Simulation summary

| Compound | System | Theory | Remark | EB − ⟨EB⟩ for O 1s (average taken inside the amorphous In2O3 without the defect) [eV] |
|---|---|---|---|---|
| a-HfO2/a-In2O3 stack | O atom (bonded to 1 H at 0.97 Å and 2 In at 2.09 to 2.18 Å; bonded to the added H; 2.7 Å into the amorphous In2O3 from the interface) at interstitial H (charge +1; 2.1 Å into the amorphous In2O3 from the interface) in a stack | HSE06 ΔSCF | atoms' shifts narrowly missed their lab check; one small model of the interface | 1.78 |